Calculated properties

| crystal | space group | expt. | theory | remark | Θ<sub>CW</sub> [K] |
|---|---|---|---|---|---|
| CaNi<sub>2</sub>O<sub>4</sub> | P2/c | - | r²SCAN+U | - | 7.8 |
| Sr3FeGe2O9 | P-3m1 | - | DFT (r2SCAN) | - | 390 |
| Mg<sub>7</sub>FeSi<sub>4</sub>O<sub>16</sub> | P-1 | - | r²SCAN+U | - | -2.5 |
| HgCoBr<sub>4</sub> | P-42c | - | r²SCAN+U+rVV10 | - | -2.7 |
| MnIn2GeO6 | R3 | - | r²SCAN+U | - | -12 |
| Ag<sub>2</sub>Fe<sub>2</sub>Cl<sub>7</sub> | P2<sub>1</sub> | - | r²SCAN+U+rVV10 | - | -111 |
| SrRuO<sub>4</sub> | I4<sub>1</sub>/amd | - | DFT (r2SCAN) | - | -87 |
| ScCo2Ga3 | Cmcm | - | DFT (r2SCAN) | With all its spins parallel, the crystal lies 4.7 meV per spin above this order in r2SCAN, which is far less than in the model. So its spins don't follow the model, and none of these values can be relied on | -168 |
| CaCoTeO6 | C2 | - | r²SCAN+U | - | 5.9 |
| YCoH<sub>4</sub> | Cmcm | - | DFT (r2SCAN) | - | -820 |
| YZr<sub>2</sub>Ti<sub>2</sub> | P4/mbm | - | DFT (r2SCAN) | With all its spins parallel, the crystal lies 8.9 meV per spin above this order in r2SCAN, which is far less than in the model. So its spins don't follow the model, and none of these values can be relied on | -30 |
| trigonal Mn<sub>2</sub>Sb<sub>2</sub>O<sub>7</sub> | - | Mn2Sb2O7 (pyrochlore, Fd-3m): Curie-Weiss temperature -33 K | r²SCAN+U | - | -34 |